gas-phase unimolecular decomposition of the C$_{2}$H$_{6}$ cation to C$_{2}$H$_{5}$ + H⁺, parent molecule: ethane by ωB97M-V//ωB97X-D3(BJ) (remark: not checked against measurements) → D(0 K) 6.42 eV
amorphous phase of In-Ga-Zn-O with 4:2:3 cation stoichiometry, O atom (bonded to 1 In, 1 Ga and 2 Zn; 2.70 Å from the defect) at interstitial H (charge -1; as H on metal; nearest metals In at 1.8 Å, In at 2.2 Å, Zn at 2.4 Å, In at 2.5 Å and In at 3.1 Å) by DFT-r2SCAN (remark: not checked against measurements; a learned potential made the glass; usually not the lowest form at this charge; without the cell's charged background, about 0.2 eV higher per unit of positive charge; with the core hole its sign may differ) → initial-state O 1s binding energy relative to the average for oxygen in the defect-free film 0.47 eV, initial-state O 1s core-level shift (CLS) from the same atom's binding energy in the pristine structure -0.17 eV
gas-phase reaction HfCpCl3 + cyclo[NHSiH2NHSiH2] → Hf(NHSiH2NHSiH2Cl)CpCl2, second reactant: a molecular model of a silazane ring of two Si; surface modeled: silicon nitride by ωB97M-V//ωB97X-D3(BJ) (remark: not checked against measurements; a structure keeps a stray imaginary mode) → enthalpy of activation at 298 K (singlet pathway, from separated reactants) -14.2 kJ mol⁻¹
reaction FeH(CO)$_{4}$(g) → Fe(CO)$_{4}$(g) + H(g) by r2SCAN-D4//ωB97X-D3(BJ) (remark: not checked against measurements; a ground state's spin is unsure) → D_0 2.59 eV
Sc-doped wurtzite AlN with Sc on 41.7% of cation sites, (0001) film at +1% biaxial strain, one quasi-random Al28Sc20N48 cell by r2SCAN+rVV10 (remark: the same calculation in HSE06 missed its lab check) → calculated energy band gap (counting any defect levels) 3.22 eV
clean RuAl(110) slab, Ta atom (bonded to 5 Cl, and to Al of the surface) of intact adsorbed TaCl5, coverage 1.00 per nm² by PBEsol ΔSCF on r2SCAN+rVV10 geometries (remark: its lab check passed, but had no case like this; its calibration, in a metal, may not carry over; at best metastable, as a reacted form is lower; less sure for a transition metal in a compound) → Fermi-referenced Ta 4f7/2 XPS binding energy calibrated to a single measured peak 24.17 eV
C-on-B substitutional defect paired with a neighbouring H adatom in unsupported monolayer h-BN by dielectric-dependent range-separated hybrid r2SCAN (remark: the same atoms are lower as another defect; one charge is never the lowest in HSE06 (negative U); such values missed their lab check) → double donor level (2+/1+) above E$_{v}$ 0.81 eV, defect level ε(+2/+1) with respect to the vacuum level -7.03 eV
the transition state of the gas-phase abstraction SiH2Cl2 + CF3 → SiHCl2 + CHF3, doublet path by ωB97X-D3(BJ) → r(Si–H) for the bond being broken 1.61 Å, Si-H Mayer bond order (breaking bond) 0.67, distance between the C and H atoms of the bond being made 1.56 Å, Mayer bond order between the bond-forming C and H atoms 0.31
the gas-phase dissociation TMDSO → (CH3)2SiHOSi(CH3)2 + H, parent molecule: 1,1,3,3-tetramethyldisiloxane by B2GP-PLYP-D3(BJ)//ωB97X-D3(BJ) (remark: not checked against measurements) → D_0 3.93 eV
gaseous LaF2, name: lanthanum difluoride by r2SCAN-D4//ωB97X-D3(BJ) → vertical IE 5.80 eV, first adiabatic ionization energy 5.64 eV
rutile (TiO$_{2}$), Cl$_{\mathrm{i}}$ center by DD-RSH-CAM (remark: the guest may have taken a host atom's site) → nearest-neighbor Cl-Ti distance (charge state +1) 2.31 Å, nearest-neighbor Cl-Ti distance (charge state -1) 2.33 Å
tetragonal (P42/nmc) HfO2 with Sc on 6.25% of the cation sites and Nb on 6.25% of the cation sites, stress-free, one quasi-random Hf28Sc2Nb2O64 cell by HSE06 on r2SCAN+rVV10 geometries (remark: the same calculation in r2SCAN+rVV10 missed its lab check) → ΔE vs. Pca2_1 61.7 meV per formula unit
(111)-oriented rock-salt SrO/BaO superlattice, 2 and 1 cation planes in turn, stress-free, space group P-3m1 by r2SCAN+rVV10 (remark: not checked against measurements) → avg. bond distance for Sr 2.596 Å, shortest Sr–ligand distance 2.595 Å, ECoN(Sr) 6, maximum Sr displacement from the ideal position 0.07 Å, avg. bond distance for Ba 2.714 Å, shortest Ba–ligand distance 2.714 Å
amorphous Ta2O5 with 4.7 OH per nm², reaction O-H* + Hf(MeCp)2Me(OMe) → O-Hf(MeCp)2(OMe)* + CH4 (Hf(MeCp)2Me(OMe) = methoxo(methyl)bis(methylcyclopentadienyl)hafnium), 1.27 nm² cell, gas at 10 Pa by transition-state theory on rev-vdW-DF2//r2SCAN+rVV10 (remark: this method missed its lab check on sticking probabilities; one patch of a glass that a learned potential made; the adsorbed molecule has a nearly broken bond; the slab has a lower form) → Arrhenius E$_{a}$ of the reaction from the adsorbed state at 250 °C 0.43 eV, log10 of the rate constant from the adsorbed state in s⁻¹ at 250 °C 8.3
Si:Te (Fd-3m, [Te] = 9.2×10²⁰ cm⁻³, 1.85% of Si sites), periodic array of neutral dopants, at the undoped r2SCAN lattice, no spin-orbit coupling by HSE06 on r2SCAN geometries (remark: this method missed its lab check) → calculated change in the gap between the host-like VBM and CBM on doping -0.108 eV
amorphous Si$_{3}$N$_{4}$, surface groups: 4.3 NH$_{2}$/nm² + 4.3 NH/nm², reaction N-H* + Hf(NEtMe)4 → N-Hf(NEtMe)3* + HNEtMe (Hf(NEtMe)4 = tetrakis(ethylmethylamido)hafnium) at a full inhibitor layer of acetylacetone (enol) (bound by Hacac + NH2* → C5H7O2* + NH3; 3.4 per nm²), less one molecule per cell,, 1.16 nm² cell, gas at 10 Pa by transition-state theory on ωB97M-V//r2SCAN+rVV10 (remark: not checked against measurements; crowded by its periodic images; from a constrained structure, not a true saddle; its edge-sharing tetrahedra may be unusually reactive; one patch of a glass that a learned potential made; the slab has a lower form; with estimated vibrations) → log10(net TOF / s⁻¹) at 150 °C, without competing reactions -20.4, log10(net TOF / s⁻¹) at 250 °C, without competing reactions -17.4, log10(net TOF / s⁻¹) at 350 °C, without competing reactions -15.3
aqueous oxidation of the Si-H bond of Si-H at a corner of a ten-atom cage cut from silicon and capped with H, as on a (111) face (a cluster model of silicon) by peracetic acid, 3 further explicit waters, etchant at 1 mol/L, one-step oxidation by ωB97M-V/C-PCM//B3LYP-D4 (remark: this method missed its lab check; the change with temperature is unreliable; B3LYP-D4 and ωB97M-V disagree, so the saddle may be misplaced; probably too high, as this functional overestimates saddles with a long O-O bond) → log10(k$_{Eyring}$/s⁻¹) per bond at 80 °C with 1 mol/L etchant -10.2
4H-SiC (space group P63mc), C on Si's site next to a vacancy of Si, 4H polytype, charge -2, spin 1, on the hexagonal site of Si and the quasi-cubic site of Si, about C1 symmetry by r2SCAN on HSE06 geometries (remark: such values missed their lab check; not corrected for spin contamination; D's sign means little) → spin-spin contribution to the zero-field splitting D 2577 MHz, magnitude of the spin-spin contribution to the fine-structure parameter E 845 MHz
isolated neutral V–Pt atom pair, lowest electronic state found by scalar-relativistic r2SCAN → ε$_{HOMO}$(R = 1.3 Å) -3.39 eV, ε$_{HOMO}$(R = 1.4 Å) -3.53 eV, ε$_{HOMO}$(R = 1.5 Å) -3.66 eV, ε$_{HOMO}$(R = 1.6 Å) -3.78 eV, ε$_{HOMO}$(R = 1.8 Å) -3.99 eV, ε$_{HOMO}$(R = 2 Å) -4.14 eV
gas-phase ion-pair formation e⁻ + Cl2 → Cl⁺ + Cl⁻ + e⁻, parent molecule: chlorine by B2GP-PLYP-D3(BJ)//ωB97X-D3(BJ) (remark: not checked against measurements) → 0 K thermochemical threshold energy 11.66 eV
aqueous Si–O cleavage intermediate of Si(OH)$_{3}$-OSiF$_{3}$ (cluster model for SiO$_{2}$) with H$_{3}$PO$_{4}$ as the attacking reagent, 3 further explicit waters, etchant at 1 mol/L, associative path; at this point: adduct by ωB97M-V/SMD//B3LYP-D4 → Wiberg bond index (WBI) for the Si-O bond to the departing group 0.51, intrinsic atomic orbital (IAO) charge on the Si center 1.88 e, leaving-oxygen IAO charge -1.04 e
Si4O5N2 on Si(001), model's 54 O atoms bonded to two Si in the amorphous Si4O5N2 in a stack by PBEsol on HSE06 geometries (remark: atoms' shifts narrowly missed their lab check; one small model of the interface) → mean O 1s chemical shift (initial state) from the average binding energy in the bulk-like region of the amorphous Si$_{4}$O$_{5}$N$_{2}$ -0.01 eV, minimum initial-state O 1s core-level shift relative to the mean line inside the amorphous Si$_{4}$O$_{5}$N$_{2}$ -0.43 eV, highest initial-state O 1s CLS from the average line in the interior of the amorphous Si$_{4}$O$_{5}$N$_{2}$ 0.47 eV
H2S adsorbed on hydroxylated tetragonal SrTiO3(001), SrO-ended, with 3.3 OH that bridge two Sr and 3.3 lattice OH per nm², coverage 0.83 per nm², reacted: split into SH (on Sr) and H (on O), 1 S-H bond opened by r2SCAN+rVV10 (remark: not checked against measurements; the real surface's reconstruction is left out; the surface is metastable, as it has a lower form; other products may be lower) → adsorption energy with surface reaction, referenced to the gas-phase molecule (exothermic negative) -1.37 eV
isolated neutral N–Se atom pair, lowest electronic state found, head-on collision, by centre-of-mass energy by scalar-relativistic Hartree-Fock (remark: not checked against measurements) → r$_{min}$ at 1000 eV 0.394 Å, r$_{min}$ at 3000 eV 0.2476 Å
TiN (100), bare, reaction Ru(EtCp)(dmpd) → Ru(EtCp)* + dmpd* (Ru(EtCp)(dmpd) = (2,4-dimethylpentadienyl)(ethylcyclopentadienyl)ruthenium) at a full inhibitor layer of acetic acid (bound by AcOH → C2H3O2* + ½ H2; 5.6 per nm²), 1.78 nm² cell, gas at 10 Pa by transition-state theory on optB88-vdW//r2SCAN+rVV10 (remark: not checked against measurements; from a constrained structure, not a true saddle; its electronic state is in doubt; the final products' energy is unknown; with estimated vibrations) → log10(net TOF / s⁻¹) at 150 °C, without competing reactions -77.5, log10(net TOF / s⁻¹) at 250 °C, without competing reactions -63.0, log10(net TOF / s⁻¹) at 350 °C, without competing reactions -53.1
clean Si(001)-2x1, reaction GeH4(g) → GeH3* + H* (dissociative adsorption) at neighbouring atoms of two dimers in one row (bare Si and bare Si), 2.36 nm² cell by rev-vdW-DF2//r2SCAN+rVV10 (remark: r2SCAN+rVV10 missed its lab check on barriers) → E$_{a}$ from the adsorbed state 0.31 eV, transition-state energy relative to the separated reactants -0.09 eV
antipolar Pbca phase of HfO$_{2}$, clamped to the polar phase's (011) plane at +2% biaxial strain, in its own lowest orientation by DFT-r2SCAN (remark: not checked against measurements) → ΔE relative to the polar Pca2_1 film -0.4 meV per formula unit
O-site vacancy in amorphous quaternary In–Ga–Zn–O, In:Ga:Zn = 2:1:1, 171-atom sample no. 2, Fermi level at the conduction band minimum, against ½O2 by HISS (remark: a learned potential made the glass; not checked against measurements; corrected for the glass's own relaxation) → sum of the lowest formation energy and the long-range migration barrier, charge +2 3.85 eV
Ag/1T-PtS$_{2}$ monolayer with one upper-face S monovacancy (one Ag atom, no substrate) by RPBE on r2SCAN+rVV10 geometries (remark: not checked against measurements) → E$_{a}$ for penetration of the sheet from above, from the landing site 2.75 eV, energy barrier for penetration through the sheet from below, measured from the landing site 2.15 eV
Nb$_{2}$N (space group P$\bar{3}$1m, trigonal), Ru diffusion by exchange with a vacancy, on Nb's site, paired with a vacancy of Nb by RPBE on r2SCAN geometries (remark: not checked against measurements; a structure wasn't relaxed in its final electronic state) → solute–vacancy binding energy (positive = attractive) 0.52 eV
bixbyite In2O3 (space group Ia-3), Ta on In's site, C2-symmetric In site, charge +2, no free-carrier scattering, 1e20 defects/cm³ by HSE06 (partly with r2SCAN force constants) + T-matrix and Boltzmann transport (remark: the same calculation in r2SCAN missed its lab check on dopants that give free carriers; the defect's scattering is probably a little low) → phonon thermal conductivity at 300 K with defect-induced force-constant changes but no mass difference 11.8 W/m-K
low-density a-InGaZnO$_{4}$ (ρ = 4.75 g/cm³), O atom (bonded to 1 In, 1 Ga and 1 Zn; to 2 In, 1 Ga and 1 Zn without the defect; 3.82 Å from the defect) at an O vacancy (charge +2; the missing O was bonded to 3 In and 1 Ga; nearest metals In at 2.0 Å, Ga at 2.2 Å, In at 2.4 Å, In at 2.8 Å and Zn at 3.5 Å) by LAK on r2SCAN geometries (remark: such values missed their lab check; a learned potential made the glass) → ¹⁷O quadrupolar coupling constant C_Q 4.13 MHz